* BaZnO2 [P3121], N_O: HSE06 hybrid DFT (remark: further charges may be stable) (2+/3+) defect level above the top of the valence band 0.88 eV, (2+/3+) defect level below the bottom of the conduction band 3.06 eV, (0/2+) defect level above the top of the valence band 0.90 eV, (0/2+) defect level below the bottom of the conduction band 3.04 eV, (1−/0) defect level above the top of the valence band 2.15 eV, (1−/0) defect level below the bottom of the conduction band 1.79 eV
* La2YRhO6 [P21/c], Vac_O, reduced coordinates (0.15, 0.04, 0.26), position 4e: DD-RSH-CAM (remark: further charges may be stable) (1+/2+) defect level above the top of the valence band 1.39 eV, (1+/2+) defect level below the bottom of the conduction band 3.56 eV, (0/1+) defect level above the top of the valence band 2.27 eV, (0/1+) defect level below the bottom of the conduction band 2.67 eV
* Hg2ZnS3 [Cmc21], H_i: HSE06 hybrid DFT (0/1+) defect level above the top of the valence band 1.26 eV, (0/1+) defect level below the bottom of the conduction band 0.00 eV
* Ca3B2N4 [Pnnm], C_N, at (x, y, z) = (0.08, 0.75, 0), Wyckoff 4g: r2SCAN with HSE06 band edges (0/1+) defect level above the top of the valence band 0.63 eV, (0/1+) defect level below the bottom of the conduction band 2.94 eV, (1−/0) defect level above the top of the valence band 1.40 eV, (1−/0) defect level below the bottom of the conduction band 2.17 eV
* Na4GeO4 [P-1], C_O, on the 2i (0.35, 0.85, 0.93) site: HSE06 hybrid DFT (3+/4+) defect level above the top of the valence band 0.99 eV, (3+/4+) defect level below the bottom of the conduction band 3.67 eV, (0/1+) defect level above the top of the valence band 2.79 eV, (0/1+) defect level below the bottom of the conduction band 1.87 eV, (1−/0) defect level above the top of the valence band 3.99 eV, (1−/0) defect level below the bottom of the conduction band 0.66 eV
* Si2N2O [Cmc21], vacancy of O next to interstitial H: HSE06 hybrid DFT (remark: the atom fills the vacancy) (1−/1+) defect level above the top of the valence band 3.75 eV, (1−/1+) defect level below the bottom of the conduction band 2.85 eV
* CuIn3P2Te2 [P-4m2], Te_P: r2SCAN+rVV10 with HSE06 band edges (0/1+) defect level above the top of the valence band 0.80 eV, (0/1+) defect level below the bottom of the conduction band 0.01 eV
* Bi2O2(SO4) [C2/c], O_i: HSE06 hybrid DFT (remark: further charges may be stable) (0/2+) defect level above the top of the valence band 0.34 eV, (0/2+) defect level below the bottom of the conduction band 3.70 eV, (2−/0) defect level above the top of the valence band 1.80 eV, (2−/0) defect level below the bottom of the conduction band 2.24 eV
* MgO [Fm-3m], interstitial Li: r2SCAN with HSE06 band edges (0/1+) defect level above the top of the valence band 6.49 eV, (0/1+) defect level below the bottom of the conduction band 0.05 eV
* Y4N2S3 [Pnnm], S vacancy, site 4g at 0.3 0.8 0: r2SCAN with HSE06 band edges (remark: further charges may be stable) (1+/2+) defect level above the top of the valence band 1.93 eV, (1+/2+) defect level below the bottom of the conduction band 0.20 eV, (0/1+) defect level below the bottom of the conduction band 0.05 eV
* Ba3(AsO4)2 [R-3m], interstitial H: DD-RSH-CAM (1−/1+) defect level above the top of the valence band 5.89 eV, (1−/1+) defect level below the bottom of the conduction band 2.43 eV
* Rb2Li14Pb3O14 [Immm], Cr_Li, at fractional coordinates (0, 0.35, 0.27), position 8l: HSE06 hybrid DFT (remark: further charges may be stable) (3+/4+) defect level above the top of the valence band 0.04 eV, (3+/4+) defect level below the bottom of the conduction band 3.39 eV, (2+/3+) defect level above the top of the valence band 2.15 eV, (2+/3+) defect level below the bottom of the conduction band 1.28 eV, (0/2+) defect level above the top of the valence band 2.78 eV, (0/2+) defect level below the bottom of the conduction band 0.64 eV